Simulation summary

SnSi2Ge3 in Cm, ordered variant in Cm by rSCAN => hole mass (harmonic mean over directions) 0.108 m_e
ordered Na0.5Li0.5NbO3 in R3, (11-20) plane strained biaxially by +1.6% by revPBE (remark: doubtful) => hole mass (harmonic mean over directions) 2.746 m_e
KAgO in I4/mmm by DFT (PBE) => hole mass (harmonic mean over directions) 3.163 m_e
Zn2Cd4SeTe5 in Pmm2, (010) plane strained biaxially by +0.8% by DFT (PBEsol) => hole mass (harmonic mean over directions) 0.141 m_e, energy relative to the unstrained cell 0.798 meV/atom, mean in-plane stress, positive in tension 0.616 GPa
MgZn2Se3 in P3m1 by DFT (PBE) => hole mass (harmonic mean over directions) 0.350 m_e
SrPbO3 in Imma by DFT (PBE) (remark: doubtful) => hole mass (harmonic mean over directions) 0.942 m_e
PbZrO3 in Pm-3m by r2SCAN+SOC => hole mass (harmonic mean over directions) 0.467 m_e
PbS, isolated sheet by WC => hole mass (harmonic mean over directions) 0.155 m_e